* gas-phase reaction Al(iBu)3 → AlH(iBu)2 + Me2C=CH2: transition-state theory on ωB97M(2)//PBE0-D3(BJ) (remark: not checked against measurements) lg(k∞/s⁻¹) at T = 200 °C 1.0, lg(k∞/s⁻¹) at T = 300 °C 3.3, lg(k∞/s⁻¹) at T = 400 °C 4.9
* the gas-phase reaction Ti(NEt2)4 → Ti(NHEt)(NEt2)3 + C2H4: transition-state theory on ωB97M(2)//PBE0-D3(BJ) (remark: not checked against measurements) lg(k∞/s⁻¹) at T = 200 °C -16.1, lg(k∞/s⁻¹) at T = 300 °C -11.0, lg(k∞/s⁻¹) at T = 400 °C -7.4
* the gas-phase reaction SiH2Cl2 → SiHCl + HCl: transition-state theory on ωB97M(2)//PBE0-D3(BJ) (remark: not checked against measurements) lg(k∞/s⁻¹) at T = 200 °C -19.4, lg(k∞/s⁻¹) at T = 300 °C -13.5, lg(k∞/s⁻¹) at T = 400 °C -9.3
* gas-phase reaction AlH2(NHMe) → AlH + MeNH2: transition-state theory on CCSD(T)//PBE0-D3(BJ) (remark: not checked against measurements) lg(k∞/s⁻¹) at T = 200 °C -17.5, lg(k∞/s⁻¹) at T = 300 °C -12.1, lg(k∞/s⁻¹) at T = 400 °C -8.2
* gas-phase reaction Mo(O)HBr3 → MoOBr2 + HBr: transition-state theory on r²SCAN-D4//ωB97M-V (remark: not checked against measurements; the program warned about an electronic state; the products need a change of spin) lg(k∞/s⁻¹) at T = 200 °C 2.4, lg(k∞/s⁻¹) at T = 300 °C 4.4, lg(k∞/s⁻¹) at T = 400 °C 5.8
* the gas-phase reaction Ti(nPr)Cl3 → TiHCl3 + propene: transition-state theory on ωB97M(2)//PBE0-D3(BJ) (remark: not checked against measurements; the saddle lies below the separated products) lg(k∞/s⁻¹) at T = 200 °C -1.3, lg(k∞/s⁻¹) at T = 300 °C 1.3, lg(k∞/s⁻¹) at T = 400 °C 3.1
* gas-phase reaction AsH2(OH) → AsH + H2O: transition-state theory on ωB97M(2)//PBE0-D3(BJ) (remark: not checked against measurements; the products need a change of spin) lg(k∞/s⁻¹) at T = 200 °C -11.0, lg(k∞/s⁻¹) at T = 300 °C -6.7, lg(k∞/s⁻¹) at T = 400 °C -3.6
* the gas-phase reaction Al(NiPr2)3 → AlH(NiPr2)2 + iPrN=CMe2: transition-state theory on ωB97M(2)//PBE0-D3(BJ) (remark: not checked against measurements) lg(k∞/s⁻¹) at T = 200 °C -3.2, lg(k∞/s⁻¹) at T = 300 °C -0.4, lg(k∞/s⁻¹) at T = 400 °C 1.6